First-principles data

| formula | space group | case | functional | remark | result |
|---|---|---|---|---|---|
| Y8SiTe4Se3 | R-3m | (10-11) surface, ending in half a plane of Y over 2 Y, SiTe2Se, 2 Y, 2 Y and Te2Se2 | r²SCAN+rVV10 | - | electron work function 3.43 eV |
| Ba₆IrN | C2/m | - | r²SCAN+rVV10 | - | calculated band gap E_g 0.00 eV |
| MnMo₂F₁₂(0 1 1) | P1̄ | outermost layer F, subsurface F and F | r²SCAN+U+rVV10 | - | out-of-plane displacement of outer fluorine atoms (positive away from the slab centre) -0.07 Å |
| rock salt PdH(1 1 0) | - | outermost layer PdH, subsurface PdH | DFT (r2SCAN) | - | out-of-plane displacement of outer palladium atoms (positive away from the slab centre) -0.10 Å; out-of-plane displacement of outer hydrogen atoms (positive away from the slab centre) -0.24 Å |
| Cu₂MoO₄ | Fddd | Oᵢ center | hybrid DFT (HSE06) | further charges may be stable | E(-1/0) - E_VBM 0.10 eV; E_CBM - E(-1/0) 2.44 eV; E(-2/-1) - E_VBM 1.70 eV; E_CBM - E(-2/-1) 0.84 eV |
| hulsite (Fe₃O₂(BO₃)) | - | - | r²SCAN+U | - | first-neighbor distance r(B–O) 1.37 Å; first-neighbor distance r(Fe–O) 1.96 Å |
| GaPSeS₃ | P1 | Vac_Ga center, in the growth that favours it most | r²SCAN with HSE06 band edges | further charges may be stable | formation energy in the -3 charge state with the Fermi level at the valence band maximum 7.27 eV |
| diamond-cubic Ge | Fd-3m | Al on Ge's site next to Sn on Ge's site | DFT (r2SCAN) | - | lowest energy found relative to the nearest-neighbour configuration for defects 4.01 Å apart in charge state -1 -0.16 eV; lowest energy found relative to the nearest-neighbour configuration for defects 4.71 Å apart in charge state -1 -0.17 eV; lowest energy found relative to the nearest-neighbour configuration for defects 5.68 Å apart in charge state -1 -0.16 eV |
| SrCa₃IrO₆(1 1 1̄) | C2 | outermost layer Ca₂O, subsurface O and, on the other side, outermost layer Sr, subsurface CaO₂ | DFT (r2SCAN) | - | average surface energy 0.97 J/m2; half the trace of the mean surface stress tensor (tensile positive) 0.6 N/m |
| Sr2Zn2O2SeS | P3m1 | N on O's site, site 1c at 2/3 1/3 0.43 | r²SCAN with HSE06 band edges | - | emission FWHM at room temperature for hole capture in charge state -1 0.43 eV |
| Ho₂Si₄CN₆ | P2₁/c | Zr_Ho center, site 4e at 0.16 0.09 0.42, in the growth that favours it most | r²SCAN with HSE06 band edges | further charges may be stable | formation energy in the +1 charge state with the Fermi level at the valence band maximum -1.89 eV; formation energy in the 0 charge state with the Fermi level at the valence band maximum 1.39 eV; formation energy in the -1 charge state with the Fermi level at the valence band maximum 5.40 eV; formation energy in the -2 charge state with the Fermi level at the valence band maximum 9.88 eV; formation energy in the -3 charge state with the Fermi level at the valence band maximum 15.06 eV |
| Ni₇PdSi₈ | P1̄ | neutral Vac_Si center, site 2i at 0.21 0.62 0.13, Si-rich | DFT (r2SCAN) | - | formation energy 1.25 eV |
| B2 CoAl(1 1 1) | Pm3̄m | outermost layer Co, subsurface Al | DFT (r2SCAN) | - | electron work function 4.03 eV |
| 4H-SiC | - | diffusion of interstitial B, q = +1 | DFT (r2SCAN) | this method missed its lab check | migration energy barrier E_m within the (0 0 1) plane 0.94 eV |
| α-quartz SiO₂ | - | Naᵢ-Sn_Si | hybrid DFT (HSE06) | - | magnetic moment (q = 0) 1 μB |
| K2NiF4-type Rb₂MgF₄(0 0 1) | - | outermost layer RbF, subsurface MgF₂, from the bulk band edges | DFT (r2SCAN) | - | CBM depth below vacuum -0.89 eV |